compound, space group, system, functional, remark, ΔE_f [eV]
Na2MnSiSe4, "P-4, no. 81", "neutral antisite Mn on the Na sublattice (Mn_Na) (site 1 of 3), 32-atom cell, chemical potentials of the pure elements", r2SCAN+rVV10, doubtful: it includes the strain energy of another functional's geometry, 2.29
Mg2Ir3Zn6, "C2/m, no. 12", "neutral missing Ir atom (v_Ir) (next to 2 Mg and 10 Zn), 33-atom cell, chemical potentials of the pure elements", r2SCAN+SOC, doubtful: it includes the strain energy of another functional's geometry, 1.24
Nb3CN2, "R32, no. 155", "neutral antisite N on the C sublattice (N_C), 48-atom cell, chemical potentials of the pure elements", MACE-MPA-0 (machine-learned potential), -, -1.50
HgZnSSe, Cm, "neutral S-on-Se antisite (site 3 of 3), 48-atom cell, from the pure elements", vdW-DF, doubtful: it includes the strain energy of another functional's geometry, -0.61
stillwellite-type LaBSiO5, "P31, no. 144", "neutral He at an interstitial site (He_i), 24-atom cell, chemical potentials of the pure elements", LAK, doubtful: it includes the strain energy of another functional's geometry, 1.01
ZnPSeS2, -, "neutral antisite Se on the P sublattice (Se_P) in a sheet, 30-atom cell, chemical potentials of the pure elements", DFT-LDA, doubtful: it includes the strain energy of another functional's geometry, 1.58
Nb6WIr, "Amm2, no. 38", "neutral missing Nb atom (v_Nb) (site 2 of 4), 32-atom cell, chemical potentials of the pure elements", DFT (PBEsol), -, 2.58
zinc(II) oxide, "R3m, no. 160", "neutral missing Zn atom (v_Zn) (site 1 of 4), 32-atom cell, O-rich growth conditions", DFT (r2SCAN), -, 2.74
SrCaPd4In2, "P-6m2, no. 187", "neutral missing Sr atom (v_Sr), 32-atom cell, chemical potentials of the pure elements", r2SCAN+SOC, doubtful: it includes the strain energy of another functional's geometry, 3.33
Ga6PSb5, "Pmm2, no. 25", "neutral interstitial Sb (Sb_i), 24-atom cell, chemical potentials of the pure elements", DFT (r2SCAN), doubtful, 3.58
KTaO3, Pm-3m, "neutral H interstitial, 40-atom cell, from the pure elements", DFT (r2SCAN), doubtful: it includes the strain energy of another functional's geometry, 1.45
In5Al3As8, "P222, no. 16", "neutral antisite Al on the In sublattice (Al_In) (site 4 of 4), 32-atom cell, chemical potentials of the pure elements", PET-MAD-S 1.6 (machine-learned potential), -, -0.37